Simulation summary

(10-14)-oriented Mg1 N2 Ti1 surface (R-3m), sites: 2
functional: the study of adsorption in the RPA (on RPBE's orbitals and r²SCAN+rVV10's structures)
adsorption energy of CO in the random phase approximation: -0.19 eV
ΔE_RPA(top − best non-top site) for CO: -0.57 eV

(110)-oriented chalcopyrite cadmium tin phosphide surface (I-42d), sites: 1
functional: RPA, on RPBE's structures
adsorption energy of CO in the random phase approximation: -0.16 eV

(100)-oriented Ge4 Ho2 Ta3 surface (P21/c)
functional: RPA, on RPBE's structures
adsorption energy of CO in the random phase approximation: -1.63 eV

TbThNi2 (Amm2), (001) surface
functional: RPA, on RPBE's structures
adsorption energy of CO in the random phase approximation: -1.85 eV

(11-20)-oriented As1 B1 Si2 surface (R3m), sites: 2
functional: RPA, on RPBE's structures
adsorption energy of CO in the random phase approximation: -1.07 eV

(201)-oriented ordered Hf0.25Ti0.75C surface (Cmmm), sites: 2
functional: RPA, on RPBE's structures
adsorption energy of CO in the random phase approximation: -0.78 eV

(110)-oriented Ga1 Gd3 O6 surface (Cmc21), sites: 1
functional: the study of adsorption in the RPA (on RPBE's orbitals and r²SCAN+U's structures)
adsorption energy of CO in the random phase approximation: -0.32 eV

(111)-oriented L12 ScIr3 surface
functional: RPA, on RPBE's structures
adsorption energy of CO in the random phase approximation: -1.83 eV

PrNiSb (P63/mmc), (0001) surface
functional: RPA, on RPBE's structures
adsorption energy of CO in the random phase approximation: -2.01 eV

(001)-oriented B1 Er2 Pd2 Pt4 surface (P4/mmm)
functional: RPA, on RPBE's structures
adsorption energy of CO in the random phase approximation: -1.85 eV

(001)-oriented Ba1 Ge1 Ni2 surface (Pmmn)
functional: RPA, on RPBE's structures
adsorption energy of CO in the random phase approximation: -1.20 eV

(001)-oriented Be1 Pt2 V1 surface (P4/mmm), sites: 2
functional: RPA, on RPBE's structures
adsorption energy of CO in the random phase approximation: -0.48 eV

AgAu (R-3m), (01-12) surface
functional: RPA, on RPBE's structures
adsorption energy of CO in the random phase approximation: -0.12 eV

Ti2C (Fd-3m), (100) surface
functional: RPA, on RPBE's structures
adsorption energy of CO in the random phase approximation: -3.72 eV

TaRu3 (Pm-3m), (111) surface
functional: RPA, on RPBE's structures
adsorption energy of CO in the random phase approximation: -1.60 eV

(001)-oriented Ni3 Sc4 Si1 surface (Pmm2)
functional: RPA, on RPBE's structures
adsorption energy of CO in the random phase approximation: -1.64 eV